Computed values

- GaMgSiAs₃ (space group C222₁, orthorhombic): r²SCAN+rVV10 density 4.18 g/cc, signed distance to the hull of all other phases (positive above) 23 meV atom⁻¹, cohesion energy 3.54 eV/atom
- CaGeO3 (space group Pnma), temperature: 300, grain: 20: Boltzmann equation in PET-MAD, on a structure that the potential relaxed and DFT didn't κ_l,avg (grain size 20 nm, 300 K, MLIP-BTE) 4.68 W/m·K
- Na2NiSnO4 (space group P2/m): r²SCAN+U largest atomic magnetic moment 1.70 μ_B, magnetisation μ_0M 0.00 T, FM stabilisation energy against the most favourable competing order -3 meV per magnetic atom
- Cd2Sn2GeTe3Se2 (space group R3m): r²SCANh volume per atom 30.5 Å3/atom
- PZT 75/25 (Pb₄Zr₃TiO₁₂) (space group I4mm, tetragonal): r2SCAN density 7.85 g/cc, signed distance to the hull of all other phases (positive above) 40 meV atom⁻¹, cohesion energy 6.01 eV/atom
- Ca2LaTaO6 (space group P-1): r2SCAN total magnetic moment per atom 0.00 Bohr magnetons per atom
- yttrium oxytungstate (Y₂WO₆) (space group P2₁2₁2₁, orthorhombic): Boltzmann equation in r²SCAN relative coherence contribution to the lattice thermal conductivity at 300 K (BTE, r2SCAN) 13.32 %, lattice thermal conductivity anisotropy ratio κ_max/κ_min at 300 K (BTE, r2SCAN) 1.02, κ_lat along the lowest-conductivity axis (T = 300 K, BTE, r²SCAN) 3.31 W/m·K, r2SCAN Boltzmann-equation mean phonon linewidth relative to frequency at 300 K 2.42 %, κ_l,avg (300 K, phonon BTE, r2SCAN) 3.35 W/m·K
- Na2Ca2Bi3 (space group I213): r2SCAN volume per atom 32.1 Å3/atom
- HfMo2 (space group Fd-3m): r2SCAN total magnetic moment per atom 0.00 Bohr magnetons per atom
- Bi₃Ba₆O₂ (space group I4/mmm, tetragonal): r²SCAN+rVV10 formation energy from the elements -1.77 eV/atom
- CsFe2GeAs (space group I4mm): r2SCAN volume per atom 24.7 Å3/atom
- strontium metatantalate (SrTa₂O₆) (space group P3̄1m, trigonal): r2SCAN (remark: without LO-TO splitting) ω_max(Γ) 767 cm-1
- Cu3Mo2O9 (space group P-1): a symmetry test for polarity (on r²SCAN+U's structure) intrinsic ferroelectric switching field E_sw 0 MV/cm
- ReWTi₂ (space group Fm3̄m, cubic): PBEsol formation energy from the elements -0.14 eV/atom
- CuSrSF (space group P4/nmm, tetragonal), (101) face: r2SCAN surface energy per unit area 0.65 J m-2
- tetragonal tantalum (space group P4₂/mnm, tetragonal): r2SCAN width of the spectral range with hyperbolic behavior 0.00 eV, C* (CIE L*C*h) 3, lightness L* 82, a* -1, CIELAB yellow-blue coordinate b* 3, lowest plasma energy E_p over electric-field directions 1.66 eV
- HgCu₂SiTe₄ (space group Pmn2₁, orthorhombic): perturbation theory (r²SCAN) ε_∞ (AMSET input) 12.3
- BiAg₃O₃ (space group R3c, rhombohedral), (011̄2) face: r²SCAN+rVV10 surface energy per unit area 0.76 J m-2
- ZnTe₂ (space group Pa3̄, cubic): HSE06 calculated minimum direct band gap 0.94 eV
- AlInCuNaTe₄ (space group I4̄, tetragonal): r²SCAN+rVV10 mean refractive index change per unit pressure -11.26 10⁻³ per GPa, stress-optical constant C_max 73.4 per TPa, maximum acousto-optical figure of merit n⁶p²/(ρv³) for longitudinal sound waves 51.44 10⁻¹⁵ s³/kg, Brillouin figure (n⁷p²/ρv)_max 247.2 10⁻⁹ m² s/kg
- AlInHgSe₄ (space group I4̄, tetragonal): strained cells' stresses (r²SCAN+rVV10) longitudinal elastic modulus (AMSET input) 59 GPa
- Sc₄Ag₃NaS₈ (space group R3̄m, rhombohedral), carriers: holes, per-atom: 0.05: r2SCAN r2SCAN T_c for p-type doping of 0.05 holes per atom 2.9 K, T_c (anisotropic, r2SCAN, 0.05 holes/atom) 2.9 K, λ (r2SCAN, 0.05 holes/atom) 0.69, logarithmic average frequency of the Eliashberg function α²F(ω) from r2SCAN with 0.05 doped holes per atom 8.8 meV
- VS3 (space group P21/m): r²SCAN+rVV10 volume per atom 17.8 Å3/atom
- Ta₇Cu₆LuO₂₂ (space group C2, monoclinic): r2SCAN K_0 205 GPa